Simulation summary

## monoclinic Ga4As4H4ICl3 [#6]
HSE results
calculated energy gap: 1.6 eV

## tetragonal BaRu2Sb2 [#139], double counting: fixed, bands: r2scan, kelvin: 600
r2SCAN+DMFT at 600 K with a fixed double counting results
resistivity change with the assumed scattering rate scaled by 0.1: 89 %

## Cu3Au3Ta2Se8 [R3m]
AMSET without the carriers' screening of phonons (r2SCAN's bands fitted to HSE06's, with spin-orbit coupling) results
μ_p at 600 K from AMSET: 5 cm² V⁻¹ s⁻¹
p-type PF_max (AMSET, 600 K): 7.6 μW/(cm K²)
Seebeck coefficient calculated with AMSET at 600 K and a hole concentration of 10¹⁹ cm⁻³: 536 uV/K
p-type zT_max at 600 K for an assumed κ_lat: 0.39
hole drift mobility along the second-best axis at T = 600 K from AMSET: 6 cm² V⁻¹ s⁻¹
inverse hole lifetime due to polar phonons in the impurity-free crystal at 600 K: 127.6 per ps

## rhombohedral Cs6MgTl6Ge6 [#148]
HSE results
calculated energy gap: 1.2 eV